Simulation summary

Calculations on In2Se3S2 (space group Cm, monoclinic) with r2SCAN+D3(BJ) yield a mean electron effective mass of 0.23 electron masses. Calculations on TiW2NbSe8 (space group P-6m2) with HSE06 yield a density of states within about 0.4 eV of the Fermi level of 0.240 states/eV per atom. With PBEsol+DMFT, we obtain for a neutral Sc-on-In antisite (site 1 of 2) in ScIn2CrS6 (space group R3) (40-atom cell) a largest lasting moment of a d shell in the paramagnet of 3.106 μB and a largest instantaneous moment of a d shell of 3.312 μB. With HSEsol, we obtain for the (110) surface of UAs (space group Pm-3m) (14.6 Å film) (remark: doubtful: it includes the strain energy of another functional's geometry) a surface energy of 0.97 J/m². With HISS, we obtain for a (11-20) slab of Sc4C2F (space group R-3m, rhombohedral) (6.6 Å thick film) (remark: doubtful: it includes the strain energy of another functional's geometry) a surface energy of 1.78 J/m². With HSE12, we obtain for nitrogen at the oxygen position (N_O) (next to 1 B and 1 P) in stillwellite-type barium borophosphate (1 of 15 replaced) a computed widest gap near the Fermi level of 4.601 eV, a computed gap between filled and empty levels of 3.461 eV, a net spin moment of the cell of 1 μB and a largest spin moment on one atom of 0.560 μB. Calculations on a (11-20) slab of Co-Ni-Cu compound CoNiCu2 (space group R-3m, rhombohedral) (6.2 Å thick film) with HSE06 (remark: doubtful: the cells may be in different spin or electronic states, so their differences needn't come from the stated change) yield a work function of 4.23 eV. Calculations on neutral antisite tin on the zinc sublattice (Sn_Zn) (site 2 of 2) in Ag-Zn-Sn compound Ag6Zn6Sn (space group C2/m, monoclinic) (supercell of 26 atoms) with PBEsol yield a density of states within about 0.4 eV of the Fermi level of 0.244 states/eV per atom. With r2SCAN+SOC, we obtain for a neutral Ag vacancy (site 1 of 7) in Ag14GaSn (space group Amm2) (32-atom cell) a density of states within about 0.4 eV of the Fermi level of 0.290 states/eV per atom. Calculations on lutetium at the strontium position (Lu_Sr) in strontium tungsten oxide (SrWO4) (space group C2/c, monoclinic) (1 of 4 replaced) with r²SCAN yield a substitution energy of 0.95 eV. Calculations on gadolinium at the indium position (Gd_In) in titanium indium nitride (Ti2InN) (space group P63/mmc, hexagonal) (1 of 8 replaced) with r²SCAN (remark: doubtful: the cells may be in different spin or electronic states, so their differences needn't come from the stated change) yield a density of states within about 0.4 eV of the Fermi level of 0.544 states/eV per atom. Calculations on Ga4Se3STe2 (space group Cm, monoclinic) with HSE06 yield a hole mass (harmonic mean over directions) of 0.522 m_e and an energy of mixing from Ga2Se2Te and Ga2S2Te in the I41md structure of 0.410 meV/atom.